compound	symmetry	functional	ρ0λ averaged over transport directions [10⁻¹⁶ Ω m²]	resistivity–mean free path product in the basal plane [10⁻¹⁶ Ω m²]	c-axis resistivity–mean free path product [10⁻¹⁶ Ω m²]	isotropic Poisson ratio (VRH)	longitudinal sound speed in the polycrystalline material [km/s]	transverse wave speed cT in a polycrystalline solid [km/s]
TaVN	P3m1, trigonal	r²SCAN	9.682	10.08	8.969	0.288	6.248	3.412
TiTaRe2	P4mm, tetragonal	GGA-PBEsol	9.925	9.508	10.88	0.311	5.033	2.635
HfTaC2	P4/mmm, tetragonal	GGA-PBEsol	9.771	10.23	8.962	0.200	6.551	4.011
Hf2CO	P-3m1	r²SCAN	23.23	32.51	14.79	0.257	5.449	3.115
ZrTaCN	P4/mmm, tetragonal	GGA-PBEsol	7.564	7.857	7.038	0.232	7.159	4.228
RhRu3	P-6m2	GGA-PBEsol	5.455	4.873	7.166	0.263	6.800	3.856
TiRhAl2	P3m1	GGA-PBEsol	9.925	8.931	12.77	0.293	6.035	3.263
MgCu2	P6/mmm, hexagonal	r²SCAN	7.345	7.366	7.303	0.309	4.959	2.608
HfNbC2	P-3m1, trigonal	GGA-PBEsol	12.86	11.43	17.13	0.248	6.786	3.926
HfZrCN	P4/mmm, tetragonal	GGA-PBEsol	11.26	11.72	10.45	0.203	7.138	4.358
ordered Hf0.5Ti0.5N	P-6m2, hexagonal	GGA-PBEsol	14.48	23.11	8.286	0.259	6.972	3.978
CuRhAl2	P4/mmm	GGA-PBEsol	9.389	8.148	13.50	0.342	6.007	2.946